DFT results

monoclinic Ag₃CsSe₂ (C2/m) / r2SCAN / calculated smallest direct gap 0.522 eV
rhombohedral MoW₇ (R3̄m), Vac(W)⁰ (site 2 of 3), Mo-rich case, periodic cell with 32 atoms / r²SCAN+D3(BJ)+SOC (remark: doubtful: it includes the strain energy of another functional's geometry) / formation energy 3.80 eV